Computed values

Within harmonic transition-state theory on optB88-vdW//rev-vdW-DF2, the elementary step cyclo[CCCH2CH2CHCHCH2CH]* + O* -> cyclo[CCCH2CH2CCHCH2CH]* + OH* on the Ru(0001) surface (remark: the same calculation in rev-vdW-DF2 missed its lab check on barriers) is found to have a log₁₀(k_1/s⁻¹), forward step, per site with θ = 1 for each adsorbed reactant, T = 200 °C of -1.1, a log₁₀(k_1/s⁻¹), forward step, per site with θ = 1 for each adsorbed reactant, T = 300 °C of 1.5, a log₁₀(k_1/s⁻¹), forward step, per site with θ = 1 for each adsorbed reactant, T = 400 °C of 3.3 and a log10 k_b (s⁻¹ per site, unit coverages) at 300 °C of 5.7.

Within harmonic transition-state theory on r²SCAN+rVV10//rev-vdW-DF2, CH3NH(a) → CH3N(a) + H(a) on the Mo(111) facet (remark: the same calculation in rev-vdW-DF2 missed its lab check on barriers) is found to have a log10 of the forward rate constant in s⁻¹ at 200 °C of 4.1, a log10 of the forward rate constant in s⁻¹ at 300 °C of 5.7, a log10 of the forward rate constant in s⁻¹ at 400 °C of 6.9 and a log10 k_b (s⁻¹ per site, unit coverages) at 300 °C of 1.3.